Simulation summary

Q: What does DFT-PBEsol give for a (1 0 0)-oriented CoVO4 surface [C2/m] (5.5 Å thick layer)?
A: The electron affinity is 6.80 eV.

Task: estimate the DFT-PBEsol result for a (11-20)-oriented YScCTe surface [P63mc] (7.3 Å thick layer).
Answer: electron affinity 3.21 eV

Q: What does HISS give for a (1 0 0)-oriented FrNa2SbS4 surface [I-42m] (3.7 Å thick layer)?
A: The electron affinity is 3.01 eV.

Q: What does DFT-r2SCAN give for a free-standing 2D crystal of hafnium disulfide (HfS2)?
A: The electron affinity is 5.04 eV.

Q: What does DFT-PBEsol give for a free-standing 2D crystal of TaGaOCl4?
A: The electron affinity is 5.04 eV.

Q: What does DFT-PBEsol give for a (0001)-oriented CmCl3 surface [P63/m] (6.2 Å thick layer)?
A: The electron affinity is 4.48 eV.

Task: estimate the PBEsol+D3(BJ) result for a (1 0 0)-oriented RbK2I3 surface [Immm] (10.0 Å thick layer).
Answer: electron affinity 2.03 eV

Q: What does DFT-PBEsol give for a free-standing 2D crystal of InTaOBr4 [C2] (thickness of 4 layers)?
A: The electron affinity is 5.30 eV.

Task: estimate the r²SCAN+rVV10 result for a (1 0 0)-oriented ordered CdS0.8Se0.2 surface [I-4] (18.6 Å thick layer).
Answer: electron affinity 5.02 eV

Q: What does optB88-vdW give for a (1 0 0)-oriented Cd2HgTe3 surface [Pmn21] (6.9 Å thick layer)?
A: The electron affinity is 3.94 eV.

Task: estimate the HSEsol result for a free-standing 2D crystal of Zr2TiS3Se3 [Cm] (thickness of 2 layers).
Answer: electron affinity 5.36 eV

Task: estimate the r²SCAN+rVV10 result for a (0 1 0)-oriented Ga2AlBAs4 surface [Cm] (3.8 Å thick layer).
Answer: electron affinity 3.79 eV

Q: What does MVS give for a (11-20)-oriented ScInSe2 surface [R3m] (3.8 Å thick layer)?
A: The electron affinity is 3.54 eV.

Q: What does DFT-PBEsol give for the (1 0 0) facet of cesium tetrabromogallate (CsGaBr4) [Pnma] (18.2 Å thick layer)?
A: The electron affinity is 3.28 eV.

Q: What does EV93 give for a sheet of RhTeBr [P21/m] (4 layers)?
A: The electron affinity is 4.93 eV.

Task: estimate the HSE12 result for the (0001) facet of potassium calcium bromide (KCaBr3) [R-3] (14.3 Å thick layer).
Answer: electron affinity 2.61 eV